Calculated properties

Compound & System & Functional & Remark & Result \\
\hline
near-interface H interstitial in GeO₂/Ge(001) & interface 2, 2.5 Å deep in Ge, 1 bonded O neighbours when charged +1, 1 bonded Ge when charged -1 & HSE06 & one site in one model; includes a wider rearrangement of the stack; not converged with the cell's size; its depth differs with its charge; this method missed its lab check & ε(+1/-1) − E_VBM, Ge 0.33 eV; distance of the (+1/-1) trap level below EC of Ge 0.34 eV; (+1/-1) charge transition level above the a-GeO₂ VBM 3.51 eV; (+1/-1) charge transition level below the CBM of amorphous GeO₂ 1.68 eV \\
near-interface Ge dangling bond (back-bonds to 2 Ge, 1 O) with its Ge replaced by Sb, HfO₂ on Ge(001) & 0.3 Å from the bottom HfO₂/Ge(001) interface (interface 2), on the Ge side & HISS & one site in one model; one charge is only metastable; includes a wider rearrangement of the stack; the same calculation in HSE06 missed its lab check & ε(-1/-2) − E_VBM, Ge 1.23 eV \\
an O vacancy near the interface of Al2O3 on Ge(001) & 0.4 Å into the amorphous Al2O3 from interface 1, the upper (001) face of Ge against Al2O3, at a site bonded to 1 Al + 2 Ge & r2SCAN & one site in one model; one charge is only metastable; includes a wider rearrangement of the stack; the carrier is trapped on other atoms nearby; its rebonding leaves an atom further out short of a bond; not converged with the cell's size; the same calculation in HSE06 missed its lab check & ε(0/-1) − E_VBM, Ge 0.71 eV; ε(0/-2) − E_VBM, Ge 0.56 eV \\